Task: estimate the LDA result for the (11-20) surface of SnGe4S2Te3 (R3m) (4.1 Å film).
Answer: CBM depth below vacuum 4.03 eV

Task: estimate the HSE03 result for an ultrathin sheet of NbCoTe2 (P3m1) (2 monolayers) (remark: doubtful: the run may have ended in a false, metastable or unconverged electronic or spin state).
Answer: CBM depth below vacuum 5.08 eV